Task: estimate the hybrid DFT (HSE06) result for a (110) slab of cubic RhNiAl2 (Fm-3m, no. 225) (16.6 Å thick film).
Answer: computed bandgap 0.00 eV

Q: What does hybrid DFT (HSE06) give for Gd_Mo in tetragonal vanadyl molybdate (P4/n, no. 85) (1 in every 4 substituted)?
A: The degree of spin polarisation around E_F is 86.08 %, the net spin magnetic moment per cell is 8 Bohr magnetons and the largest on-site spin moment is 6.905 Bohr magnetons.

Task: estimate the HISS result for a neutral Al-on-Mo antisite in MoAl2 (Cmcm) (36-atom cell).
Answer: electronic DOS in a window of about ±0.4 eV centered on the Fermi energy 0.104 states/eV per atom

Q: What does hybrid DFT (HSE06) give for a (10-10) slab of hexagonal ScRuSi (P-62m, no. 189) (17.8 Å thick film)?
A: The electronic DOS in a window of about ±0.2 eV centered on the Fermi energy is 0.218 states/eV per atom.

Task: estimate the hybrid DFT (HSE06) result for a neutral Y-on-Sc antisite in Y3Sc2InN6 (P-3m1) (36-atom cell, from the pure elements) (remark: doubtful: it includes the strain energy of another functional's geometry).
Answer: E_f 0.31 eV

Q: What does hybrid DFT (HSE06) give for neutral Vac_As (next to 6 Hf) in trigonal Hf3VC2As2 (P3m1, no. 156) (32-atom simulation cell, with respect to the elemental phases) (remark: doubtful: it includes the strain energy of another functional's geometry)?
A: The E_f is 2.42 eV.

Q: What does DFT (r2SCAN) give for neutral V_Se (next to 2 Ti and 1 W) in orthorhombic W2TiMoSe8 (Pmm2, no. 25) (supercell of 24 atoms) (remark: doubtful: the average over energy may be far from the value at the Fermi level itself, and can even change the other way)?
A: The electronic DOS in a window of about ±0.4 eV centered on the Fermi energy is 0.155 states/eV per atom.

Q: What does OFR2 give for orthorhombic palladium monosilicide?
A: The electronic DOS in a window of about ±0.2 eV centered on the Fermi energy is 0.243 states/eV per atom.

Task: estimate the WC result for Na substituting for Ba in Ba3W2O9 (R-3c) (1 in 6).
Answer: net spin magnetic moment per cell 1 Bohr magnetons and largest on-site spin moment 0.575 Bohr magnetons

Task: estimate the hybrid DFT (HSE06) result for a neutral B interstitial in Sc2ZrGa9 (P4/mmm) (48-atom cell).
Answer: electronic DOS in a window of about ±0.4 eV centered on the Fermi energy 0.309 states/eV per atom

Q: What does hybrid DFT (HSE06) give for a (100) slab of tetragonal GaAl2P2Sb (I-4m2, no. 119) (10.0 Å thick film)?
A: The ionisation energy is 5.25 eV.

Q: What does DFT (LDA) give for Mg14CuBi (P-6m2)?
A: The electronic DOS in a window of about ±0.4 eV centered on the Fermi energy is 0.405 states/eV per atom.